amorphous InGaZnO4 (cooled at 270 K/ps), O atom (bonded to 1 In, 2 Ga and 1 Zn; 3.89 Å from the defect) at interstitial H (charge +1; as a hydroxyl; nearest metals Zn at 2.5 Å, Ga at 2.6 Å, In at 2.6 Å, Zn at 2.9 Å and In at 3.1 Å)
functional: LAK on r2SCAN geometries
remark: such values missed their lab check; a learned potential made the glass; the sign means little, as η is near 1
¹⁷O NMR quadrupolar coupling parameter C_Q: 2.04 MHz

amorphous In-Ga-Zn oxide (In:Ga:Zn = 4:2:3), O atom (bonded to 1 In and 2 Zn at 1.86 to 2.06 Å), defect-free, quenched sample 3
functional: r2SCAN
remark: such values missed their lab check; a learned potential made the glass; the sign means little, as η is near 1
¹⁷O NMR quadrupolar coupling parameter C_Q: -3.50 MHz
ηQ: 0.97